Calculated properties

LaHCl₂ in R3m, neutral v_H, 28-atom cell by r2SCAN+D3(BJ)-ATM -> total magnetization of the cell 1 μB, maximum local spin moment 0.080 μB
Ba₃SrAs in R3̄m, La_Ba, 1 in 21 by HSE06 -> density of states within about 0.4 eV of the Fermi energy 0.882 states/eV per atom
indium bismuthide in P4/nmm, As_Bi, 1 in 16 by TM (remark: doubtful: it includes the strain energy of another functional's geometry) -> ΔE_sub 0.13 eV
Pt2Cu13 in P-1 by EAM (force field) -> V/N 11.7 Å3/atom
PdNi2Al3 in P4/mmm, (110) surface, 6.2 Å film by MACE-MPA-0 (machine-learned potential) -> specific surface energy 1.35 J/m²
CaSnSeO₆ in P312 by HSE06 -> calculated bandgap energy 4.17 eV
Ba₂OsInO₆ in Fm3̄m, La_Ba, 1 in 8 by r²SCAN (remark: not the ground state) -> lattice parameter along the a axis 8.219 Å, avg. dopant–NN distance (12 neighbors) 2.800 Å, per-atom volume change ΔV/V_0 -0.641 %
V₃Mo₂Rh in P4/mmm by LDA -> density of states within about 0.2 eV of the Fermi energy 0.848 states/eV per atom
CaPd₄Ga₆ in P6̄m2, Al_Ga (11-fold site), 5.56% Al by HSE03 -> density of states within about 0.4 eV of the Fermi energy 0.311 states/eV per atom
ZrTiAs2TeSe in Imm2 by PET-OMAD-S (machine-learned potential) -> V/N 20.0 Å3/atom
PdSnSe₄ in P2/m, nanosheet, 2 layers by r2SCAN+D3(BJ) -> ionisation energy 5.77 eV
hexagonal YGaO3 in P63cm by r²SCAN -> formation energy per atom -3.04 eV/atom
MnPtCu2 in P4/mmm by LDA -> density of states within about 0.4 eV of the Fermi energy 0.516 states/eV per atom, DOS spin polarization near E_F -42.19 %, maximum local spin moment 3.699 μB
L12 Pd3Sn in Pm-3m, (311) surface, 6.0 Å film by HSE06 -> calculated bandgap energy 0.00 eV
Ta₂TiSi₃C₆ in P3m1, B_C (site 5 of 6), 1 in 18 by r²SCAN -> ΔE_sub 1.41 eV
Zr₃Pd₂Zn₇ in C2/m, W_Zr (15-fold site), 1 in 9 by optB88-vdW -> density of states within about 0.4 eV of the Fermi energy 0.750 states/eV per atom
Ti₄Pt₃NiGe₄ in Amm2 by r²SCAN -> lattice parameter along the a axis 4.145 Å, lattice constant b 8.297 Å, unit-cell parameter c 11.78 Å
PtAg₂Hg₂Cu₃ in Pmmm by r2SCAN-L (remark: doubtful: it includes the strain energy of another functional's geometry) -> formation energy per atom 0.12 eV/atom
Fe2Pd8Au in C2/m, (110) surface, 11.2 Å film by HSE06 -> work function Φ 4.52 eV
Sc₂Co₃Pt in R3̄m, Zn_Co, 8.33% Zn by HSE12s -> density of states within about 0.4 eV of the Fermi energy 0.401 states/eV per atom, DOS spin polarization near E_F -7.35 %, total magnetization of the cell 16.15 μB, maximum local spin moment 2.201 μB
YPdNiIn(110) slab in F4̄3m, 7.0 Å film by PBEsol+DMFT -> calculated bandgap energy 0.00 eV
K₂Ag₂TiSe₄ in C222, neutral v_Ti, 36-atom cell, from the pure elements by SevenNet-l3i5 (machine-learned potential) -> formation energy E_f 5.46 eV
Sr₃CaFePtO₈ in Amm2 by r²SCAN -> ρ_calc 6.056 g/cc, average nearest-neighbor distance 2.083 Å, lattice parameter along the a axis 5.526 Å, lattice constant b 5.483 Å, unit-cell parameter c 12.34 Å, average distance d_avg from Sr to the 9 nearest atoms 2.673 Å
La3PAs2 in Immm, (001) surface, 12.9 Å film by r²SCAN -> specific surface energy 1.18 J/m²